DFT results

r2SCAN+rVV10 gives CoNbTe$_{2}$ (cobalt niobium telluride) (P2$_{1}$/c) a CIELAB lightness L* of 72, a CIELAB a* of -2, a CIELAB yellow-blue coordinate b* of 0.00 and a CIE 1976 a,b chroma of 2.

r²SCAN gives Pd$_{4}$PtSb$_{2}$ (palladium platinum antimonide) (P4/mmm) an average volume of palladium atoms by Bader partitioning of 17.2 Å3, an average volume of platinum atoms by Bader partitioning of 18.4 Å3 and an average volume of antimony atoms by Bader partitioning of 17.9 Å3.

r²SCAN gives the Ca-Au-In-Ga compound CaAu$_{4}$InGa$_{2}$ (R-3m) a formation energy from the elements of -0.4 eV atom⁻¹.

r2SCAN shifted to the HSE06 gap predicts that FrTlF$_{2}$ (francium thallium fluoride) (C2/m) has a lowest photon energy with direct absorption coefficient α$_{dir}$ ≥ 1 μm⁻¹ of 4.80 eV, a calculated absorption onset energy minus bandgap of 0.13 eV, a lowest photon energy with direct absorption coefficient α$_{dir}$ ≥ 10 μm⁻¹ of 5.17 eV, an α$_{direct}$ at λ = 589 nm of 0.00 per μm and a theoretical maximum power conversion efficiency of a 0.5 μm thick solar cell from direct absorption of 0.0 %.

r²SCAN predicts that Zr$_{5}$Pb$_{3}$Se (zirconium lead selenide) (P6$_{3}$/mcm) has an interband ε$_{2}$ at 0.5 eV of 56, an interband ε$_{2}$ at 0.75 eV of 49, an interband ε$_{2}$ at 1 eV of 29, an interband ε$_{2}$ at 1.25 eV of 23, an interband ε$_{2}$ at 1.5 eV of 20 and an interband ε$_{2}$ at 2 eV of 17.

r²SCAN predicts that the Fe-Pt-In compound Fe$_{2}$Pt$_{9}$In (P4/mmm) has a Fe 3d PDOS at E$_{F}$ (states/eV/Fe atom) of 0.28, a Pt 5d PDOS at E$_{F}$ (states/eV/Pt atom) of 0.74, an In 5s PDOS at E$_{F}$ (states/eV/In atom) of 0.080 and an In 5p PDOS at E$_{F}$ (states/eV/In atom) of 0.086.

r²SCAN predicts that Ca2Ni16Ga (R3m) has a nearest-neighbour bond length d(Ni–Ga) of 2.34 Å, a shortest Ni–Ni distance of 2.35 Å and a nearest-neighbour bond length d(Ca–Ni) of 2.94 Å.

r²SCAN predicts that CaPt$_{4}$Sb$_{2}$ (calcium platinum antimonide) (P4$_{2}$/mnm) has an interband ε$_{2}$ at 3 eV of 9.9 and an interband ε$_{2}$ at 5 eV of 6.7.

r²SCAN gives the Co-Cu-Sn compound CoCuSn$_{4}$ (C2/c) a largest spin magnetic moment in an atom-centered sphere of 0.62 μ_B.

r²SCAN predicts that the Ti-Ta-Nb-Rh compound TiTaNbRh (P4mm) has a principal EFG component V$_{zz}$ at the Rh site of -9.80 ×10²¹ V/m² and an electric field gradient asymmetry η at the rhodium nucleus of 0.00.

r²SCAN gives the Ca-Sc-Ni compound CaSc$_{2}$Ni$_{2}$ (P4/mbm) a Ca 3d PDOS at E$_{F}$ (states/eV/Ca atom) of 0.47, a Sc 3d PDOS at E$_{F}$ (states/eV/Sc atom) of 0.83 and a Ni 3d PDOS at E$_{F}$ (states/eV/Ni atom) of 0.32.

r2SCAN+U gives Rb$_{3}$Co$_{2}$F$_{7}$ (rubidium cobalt fluoride) (I4/mmm) a volume of 16 A^3/atom.

r²SCAN predicts that Pt2AuIn4 (R-3m) has a CIELAB lightness L* of 80, a CIELAB a* of 0.00, a CIELAB yellow-blue coordinate b* of 4 and a CIE 1976 a,b chroma of 4.

r²SCAN gives ErPtGe (erbium platinum germanide) (Pnma) an elastic constant C$_{44}$ of 75.6 GPa, an elastic constant C$_{55}$ of 64.1 GPa and an elastic constant C$_{66}$ of 46.4 GPa.

r2SCAN+rVV10 gives CdKAsBr$_{6}$ (P312) a CBM effective mass of 1.30 m_0.

r²SCAN predicts that Ba$_{4}$PaPu$_{3}$O$_{12}$ (barium protactinium plutonium oxide) (C2/m) has a nearest-neighbour bond length d(Pa–O) of 2.18 Å, a nearest-neighbour bond length d(Pu–O) of 2.22 Å and a nearest-neighbour bond length d(Ba–O) of 2.67 Å.